{"compound": "cubic Nb", "space_group": "Im-3m, #229", "system": "silicon–vacancy pair (VNb–SiNb), at the global minimum of its migration energy profile", "method": "DFT-PBEsol", "remark": "this method missed its lab check", "P_min, lowest principal value of the elastic dipole tensor Pij (P > 0 for expansion) [eV]": -16.5, "second-largest principal component of the elastic dipole tensor (positive if the defect expands the lattice) [eV]": -16.5, "maximum eigenvalue of the elastic dipole tensor Pij (positive = expansive) [eV]": -13.2}
{"compound": "zinc-blende SiC", "system": "substitutional fluorine impurity at the carbon site (FC), lowest-energy configuration for each charge state", "method": "DD-r²SCAN", "remark": "not checked against measurements", "minimum principal component of the elastic dipole tensor, charge state +2, Fermi level at the valence band maximum (positive for expansion) [eV]": 7.3, "intermediate principal double-force moment of the defect (elastic dipole, positive = expansive), charge +2, Fermi level at the top of the valence band [eV]": 7.3, "maximum principal elastic dipole, charge +2, EF − E_VBM = 0 (positive for expansion) [eV]": 7.6}
{"compound": "baddeleyite-type HfO2", "system": "complex of a substitutional nitrogen impurity at the oxygen site and a substitutional magnesium impurity at the hafnium site (NO–MgHf), lowest-energy configuration for each charge state", "method": "hybrid DFT (HSE06)", "remark": "the supercell may bias an open shell's anisotropy; not checked against measurements", "minimum principal component of the elastic dipole tensor, charge state +2, Fermi level at the valence band maximum (positive for expansion) [eV]": 3.0, "intermediate principal double-force moment of the defect (elastic dipole, positive = expansive), charge +2, Fermi level at the top of the valence band [eV]": 9.1, "maximum principal elastic dipole, charge +2, EF − E_VBM = 0 (positive for expansion) [eV]": 11.1}
{"compound": "c-Si", "system": "manganese at a substitutional site (MnSi), lowest-energy configuration for each charge state", "method": "hybrid DFT (HSE06)", "minimum principal component of the elastic dipole tensor, charge state -1, Fermi level at the valence band maximum (positive for expansion) [eV]": -1.1, "intermediate principal double-force moment of the defect (elastic dipole, positive = expansive), charge -1, Fermi level at the top of the valence band [eV]": 5.9, "maximum principal elastic dipole, charge -1, EF − E_VBM = 0 (positive for expansion) [eV]": 5.9}
{"compound": "MnP-type NiSi", "space_group": "Pnma, #62", "system": "substitutional phosphorus impurity at the silicon site (PSi)", "method": "DFT-PBEsol", "remark": "not checked against measurements", "P_min, lowest principal value of the elastic dipole tensor Pij (P > 0 for expansion) [eV]": -0.7, "second-largest principal component of the elastic dipole tensor (positive if the defect expands the lattice) [eV]": -0.2, "maximum eigenvalue of the elastic dipole tensor Pij (positive = expansive) [eV]": -0.1}
{"compound": "ZB GaAs", "system": "complex of a gallium vacancy and antisite arsenic on the gallium sublattice (VGa–AsGa), lowest-energy configuration for each charge state", "method": "DD-r²SCAN", "lowest principal value of the force dipole tensor at defect charge q = 0 (positive when it dilates the crystal) [eV]": -9.6, "second-largest principal component of the elastic dipole tensor for charge state 0 (positive if the defect expands the lattice) [eV]": -4.1, "largest principal value of the elastic dipole tensor in charge state 0 (positive for lattice expansion) [eV]": -2.7}
{"compound": "β-Ga2O3", "space_group": "C2/m", "system": "Hf on Ga's site, in its lowest form at each charge", "method": "DD-r²SCAN", "remark": "not checked against measurements", "minimum principal component of the elastic dipole tensor, charge state +1, Fermi level at the valence band maximum (positive for expansion) [eV]": 8.9, "intermediate principal double-force moment of the defect (elastic dipole, positive = expansive), charge +1, Fermi level at the top of the valence band [eV]": 10.6, "maximum principal elastic dipole, charge +1, EF − E_VBM = 0 (positive for expansion) [eV]": 10.9}
{"compound": "wurtzite GaN", "system": "complex of a gallium vacancy and a substitutional oxygen impurity at the nitrogen site (VGa–ON), lowest-energy configuration for each charge state", "method": "DFT (r2SCAN)", "remark": "not checked against measurements", "minimum principal component of the elastic dipole tensor, charge state -1, Fermi level at the valence band maximum (positive for expansion) [eV]": -1.6, "intermediate principal double-force moment of the defect (elastic dipole, positive = expansive), charge -1, Fermi level at the top of the valence band [eV]": 2.5, "maximum principal elastic dipole, charge -1, EF − E_VBM = 0 (positive for expansion) [eV]": 3.6}
{"compound": "monoclinic ZrO2", "space_group": "P21/c", "system": "Si on Zr's site next to a vacancy of O, in its lowest form at each charge", "method": "DD-r²SCAN", "remark": "not checked against measurements", "lowest principal value of the force dipole tensor at defect charge q = 0 (positive when it dilates the crystal) [eV]": 0.3, "second-largest principal component of the elastic dipole tensor for charge state 0 (positive if the defect expands the lattice) [eV]": 2.4, "largest principal value of the elastic dipole tensor in charge state 0 (positive for lattice expansion) [eV]": 7.4}
{"compound": "cubic MgO", "space_group": "Fm-3m, #225", "system": "arsenic interstitial (As_i), at the global minimum of its migration energy profile", "method": "DFT-PBEsol", "remark": "not checked against measurements", "minimum principal component of the elastic dipole tensor, charge state -1, Fermi level at the valence band maximum (positive for expansion) [eV]": 35.1, "intermediate principal double-force moment of the defect (elastic dipole, positive = expansive), charge -1, Fermi level at the top of the valence band [eV]": 41.7, "maximum principal elastic dipole, charge -1, EF − E_VBM = 0 (positive for expansion) [eV]": 41.7}
{"compound": "C16 Al2Cu", "system": "substitutional yttrium impurity at the aluminum site (YAl)", "method": "DFT (r2SCAN)", "remark": "not checked against measurements", "P_min, lowest principal value of the elastic dipole tensor Pij (P > 0 for expansion) [eV]": 3.6, "second-largest principal component of the elastic dipole tensor (positive if the defect expands the lattice) [eV]": 9.4, "maximum eigenvalue of the elastic dipole tensor Pij (positive = expansive) [eV]": 19.2}
{"compound": "monoclinic ZrHfO4", "space_group": "Pc, #7", "system": "complex of a hydrogen interstitial and a substitutional magnesium impurity at the hafnium site (H_i–Mg_Hf), ordered phase of the alloy, minimum-energy defect configuration at each q", "method": "DFT (r2SCAN)", "remark": "the pair may not be bound; not checked against measurements", "minimum principal component of the elastic dipole tensor, charge state -3, Fermi level at the valence band maximum (positive for expansion) [eV]": -0.7, "intermediate principal double-force moment of the defect (elastic dipole, positive = expansive), charge -3, Fermi level at the top of the valence band [eV]": 12.0, "maximum principal elastic dipole, charge -3, EF − E_VBM = 0 (positive for expansion) [eV]": 15.4}
{"compound": "corundum (Al2O3)", "system": "complex of an oxygen vacancy and a substitutional chlorine impurity at the oxygen site (VO–ClO), lowest-energy configuration for each charge state", "method": "DFT (r2SCAN)", "remark": "the pair may not be bound; the supercell may bias an open shell's anisotropy; not checked against measurements", "minimum principal component of the elastic dipole tensor, charge state +2, Fermi level at the valence band maximum (positive for expansion) [eV]": 10.8, "intermediate principal double-force moment of the defect (elastic dipole, positive = expansive), charge +2, Fermi level at the top of the valence band [eV]": 20.1, "maximum principal elastic dipole, charge +2, EF − E_VBM = 0 (positive for expansion) [eV]": 33.7}
{"compound": "zinc-blende GaP", "system": "complex of a hydrogen interstitial and a gallium vacancy (H_i–V_Ga), lowest-energy configuration for each charge state", "method": "DFT (r2SCAN)", "remark": "not checked against measurements", "lowest principal value of the force dipole tensor at defect charge q = 0 (positive when it dilates the crystal) [eV]": -3.3, "second-largest principal component of the elastic dipole tensor for charge state 0 (positive if the defect expands the lattice) [eV]": -3.3, "largest principal value of the elastic dipole tensor in charge state 0 (positive for lattice expansion) [eV]": 1.2}
{"compound": "rock-salt TiN", "system": "complex of a titanium vacancy and a substitutional platinum impurity at the titanium site (VTi–PtTi), at the global minimum of its migration energy profile", "method": "DFT (r2SCAN)", "remark": "not checked against measurements", "P_min, lowest principal value of the elastic dipole tensor Pij (P > 0 for expansion) [eV]": 7.4, "second-largest principal component of the elastic dipole tensor (positive if the defect expands the lattice) [eV]": 10.0, "maximum eigenvalue of the elastic dipole tensor Pij (positive = expansive) [eV]": 13.0}
{"compound": "wurtzite ZnO", "system": "complex of a zinc vacancy and a substitutional titanium impurity at the zinc site (VZn–TiZn), at the global minimum of its migration energy profile", "method": "DFT-PBEsol", "remark": "a rival form or path lies close; not checked against measurements", "lowest principal value of the force dipole tensor at defect charge q = 0 (positive when it dilates the crystal) [eV]": 0.8, "second-largest principal component of the elastic dipole tensor for charge state 0 (positive if the defect expands the lattice) [eV]": 2.5, "largest principal value of the elastic dipole tensor in charge state 0 (positive for lattice expansion) [eV]": 3.3}
{"compound": "bcc Mo", "system": "indium–vacancy pair (VMo–InMo), at the global minimum of its migration energy profile", "method": "DFT (r2SCAN)", "remark": "the same calculation in PBEsol missed its lab check", "P_min, lowest principal value of the elastic dipole tensor Pij (P > 0 for expansion) [eV]": -6.9, "second-largest principal component of the elastic dipole tensor (positive if the defect expands the lattice) [eV]": -1.5, "maximum eigenvalue of the elastic dipole tensor Pij (positive = expansive) [eV]": -1.5}
{"compound": "bixbyite In2O3", "system": "complex of a substitutional carbon impurity at the oxygen site and a substitutional carbon impurity at the oxygen site (CO–CO), lowest-energy configuration for each charge state", "method": "hybrid DFT (HSE06)", "remark": "not checked against measurements", "minimum principal component of the elastic dipole tensor, charge state +4, Fermi level at the valence band maximum (positive for expansion) [eV]": 22.6, "intermediate principal double-force moment of the defect (elastic dipole, positive = expansive), charge +4, Fermi level at the top of the valence band [eV]": 23.7, "maximum principal elastic dipole, charge +4, EF − E_VBM = 0 (positive for expansion) [eV]": 27.1}
{"compound": "monoclinic ZnGaInO4", "space_group": "P2/m, #10", "system": "native zinc interstitial (Zn_i), no cation disorder, lowest-energy defect geometry at each charge", "method": "DD-r²SCAN", "remark": "the same atoms are lower as another defect; not checked against measurements", "minimum principal component of the elastic dipole tensor, charge state +2, Fermi level at the valence band maximum (positive for expansion) [eV]": 8.3, "intermediate principal double-force moment of the defect (elastic dipole, positive = expansive), charge +2, Fermi level at the top of the valence band [eV]": 15.7, "maximum principal elastic dipole, charge +2, EF − E_VBM = 0 (positive for expansion) [eV]": 34.2}
{"compound": "beta-Si3N4", "system": "silicon vacancy (VSi), lowest-energy configuration for each charge state", "method": "DD-r²SCAN", "remark": "not checked against measurements", "minimum principal component of the elastic dipole tensor, charge state -2, Fermi level at the valence band maximum (positive for expansion) [eV]": -10.7, "intermediate principal double-force moment of the defect (elastic dipole, positive = expansive), charge -2, Fermi level at the top of the valence band [eV]": 0.7, "maximum principal elastic dipole, charge -2, EF − E_VBM = 0 (positive for expansion) [eV]": 4.8}
{"compound": "cubic Y2O3", "system": "substitutional zirconium impurity at the yttrium site (ZrY), lowest-energy configuration for each charge state", "method": "DD-r²SCAN", "remark": "not checked against measurements", "minimum principal component of the elastic dipole tensor, charge state -1, Fermi level at the valence band maximum (positive for expansion) [eV]": -3.8, "intermediate principal double-force moment of the defect (elastic dipole, positive = expansive), charge -1, Fermi level at the top of the valence band [eV]": 0.4, "maximum principal elastic dipole, charge -1, EF − E_VBM = 0 (positive for expansion) [eV]": 2.7}
{"compound": "BN", "space_group": "F-43m", "system": "interstitial H, in its lowest form at each charge", "method": "hybrid DFT (HSE06)", "remark": "not checked against measurements", "lowest principal value of the force dipole tensor at defect charge q = 0 (positive when it dilates the crystal) [eV]": 4.3, "second-largest principal component of the elastic dipole tensor for charge state 0 (positive if the defect expands the lattice) [eV]": 4.3, "largest principal value of the elastic dipole tensor in charge state 0 (positive for lattice expansion) [eV]": 29.8}
{"compound": "sinoite (Si2N2O)", "system": "nitrogen vacancy (VN), lowest-energy configuration for each charge state", "method": "DD-r²SCAN", "remark": "not checked against measurements", "minimum principal component of the elastic dipole tensor, charge state +1, Fermi level at the valence band maximum (positive for expansion) [eV]": -12.0, "intermediate principal double-force moment of the defect (elastic dipole, positive = expansive), charge +1, Fermi level at the top of the valence band [eV]": -7.5, "maximum principal elastic dipole, charge +1, EF − E_VBM = 0 (positive for expansion) [eV]": -3.1}
{"compound": "rutile SnO2", "space_group": "P4_2/mnm, #136", "system": "sodium interstitial (Na_i), at the global minimum of its migration energy profile", "method": "DFT-PBEsol", "remark": "not checked against measurements", "minimum principal component of the elastic dipole tensor, charge state +1, Fermi level at the valence band maximum (positive for expansion) [eV]": 4.0, "intermediate principal double-force moment of the defect (elastic dipole, positive = expansive), charge +1, Fermi level at the top of the valence band [eV]": 8.1, "maximum principal elastic dipole, charge +1, EF − E_VBM = 0 (positive for expansion) [eV]": 13.8}